Computed values

1. α-alumina (space group R-3c), Cu interstitial defect (Cu_i), charge +3, spin 1, about S6 symmetry, nucleus: O with 4 Al at 1.91 to 2.12 Å and 1 Cu at 1.92 Å, 1.92 Å from the atom with the most spin, mean of 6 alike: PBEsol on HSE06 geometries isotropic hyperfine interaction with the oxygen-17 nucleus -14.9 MHz, uniaxial hyperfine constant b of the oxygen-17 nucleus (A∥ = a + 2b) -14.4 MHz, electric quadrupole interaction constant eQV_zz/h of O-17 -3.38 MHz, N↑ − N↓ in the atom's Voronoi cell 0.163 electrons
2. monoclinic hafnium oxide (space group P21/c), B interstitial defect (B_i), charge 0, spin 1/2, about C1 symmetry, nucleus: O with 1 B at 1.50 Å and 3 Hf at 2.11 to 2.35 Å, 1.5 Å from the atom with the most spin: PBEsol on HSE06 geometries (remark: this charge is never the stable one) isotropic hyperfine interaction with the oxygen-17 nucleus -20.2 MHz, uniaxial hyperfine constant b of the oxygen-17 nucleus (A∥ = a + 2b) -9.57 MHz, N↑ − N↓ in the atom's Voronoi cell 0.072 electrons
3. α-quartz SiO2 (space group P3221), Sn on Si's site next to interstitial O, charge +2, spin 1, about C1 symmetry, nucleus: O with 2 Si at 1.57 to 1.65 Å, 3.43 Å from the atom with the most spin: HSE06 isotropic hyperfine interaction with the oxygen-17 nucleus -3.83 MHz, uniaxial hyperfine constant b of the oxygen-17 nucleus (A∥ = a + 2b) -1.62 MHz, electric quadrupole interaction constant eQV_zz/h of O-17 -5.05 MHz, asymmetry parameter of the electric-field-gradient (EFG) tensor 0.33, N↑ − N↓ in the atom's Voronoi cell 0.016 electrons, s-orbital spin population in the atom's PAW sphere 0.001 electrons